DFT results

Task: estimate the PBEsol on r2SCAN+rVV10 geometries result for rutile TiO2 with 1 Mg for Ti and 1 O vacancy in 8 formula units (lowest arrangement found, (101) film clamped to the lattice of MoO2, space group P1, the ideal rutile cell's axes) (remark: this method missed its lab check; for one orientation of the dopants).
Answer: optical permittivity along a 5.59, optical permittivity along b 5.70 and optical permittivity along c 6.66

Task: estimate the r2SCAN+rVV10 on rev-vdW-DF2 geometries result for one Hf atom on free-standing monolayer 1H-NbS2 with one S vacancy in the upper face (remark: this method missed its lab check; noisy, as this method makes the sheet falsely magnetic; a site away from the opening is lower).
Answer: binding energy (at its deepest site, against the free atom, positive if bound) 7.22 eV and energy relative to an adatom on the pristine sheet (at its deepest site) 0.31 eV